Computed values

LiAu$_2$As in C2 by r²SCAN → net moment 0.0 μB per atom
FeTe in Amm2 by r²SCAN → spin polarisation of a current along its best direction 0.0 %, largest altermagnetic splitting 0.00 eV, mean altermagnetic splitting 0.000 eV, lead of the best altermagnetic order over the best other -270.8 meV per magnetic atom